crystal; symmetry; system; theory; remark; result
bare Si0.5Ge0.5(100), with buckled dimers (p(2×2)); -; "surface Si atom (bonded to 3 Ge, and to F of the adsorbate; 0.4 Å below the adsorbate-free surface's top heavy atom) beside reacted F2 (split into 2 × F (on Si)), coverage 0.82 per nm²"; r2SCAN on r2SCAN+rVV10 geometries; "one random arrangement of the alloy; other products may be lower"; "Bader charge of Si (ground state) 1.06 e; Bader charge of Si (with the core hole, counting its charge) 0.44 e"
bare non-crystalline Al2O3; -; P atom (bonded to 3 H, and to Al of the surface) of intact adsorbed PH3, θ = 0.90 nm⁻²; PBEsol ΔSCF on r2SCAN+rVV10 geometries; "not checked against measurements; one small patch, and a learned potential made the glass"; core-level P 2p3/2 binding-energy shift (relative to P bonded to 3 H in gaseous PH3) 0.80 eV
aqueous cleavage of the Ti-N bond of Ti(NH2)3-NHTi(NH2)3 (a cluster model of a nitrogen-rich nitride of Ti) by HF2⁻; -; 3 additional explicit water molecules, 1 M etchant, pathway in which the metal first binds the incoming group; r2SCAN-D4/SMD//B3LYP-D4; "this method missed its lab check; rough, as its top isn't a saddle; the metal has fewer neighbors than in many solids, so may react far more easily than its film; the metal may hold too few waters; ωB97M-V's barriers on metals are below measured ones; forms with a further bridge, which can be much lower, were left out"; "Gibbs energy barrier at 25 °C (largest rise from the reactants or any minimum reached first, even off the path) 38.5 kJ/mol; log10 of the Eyring rate per bond in s⁻¹ (25 °C, 1 mol/L of etchant) 6.1"
wurtzite ZnO; P6_3mc; defect pair of an Ag-for-Zn substitution and a S-for-O substitution, lowest-energy configuration for each charge state; DD-r2SCAN; not checked against measurements; "lowest principal value of the elastic dipole (positive if it expands the crystal) (charge 0) 12.7 eV; middle principal value of the elastic dipole (positive if it expands the crystal) (charge 0) 19.3 eV; highest principal value of the elastic dipole (positive if it expands the crystal) (charge 0) 19.3 eV"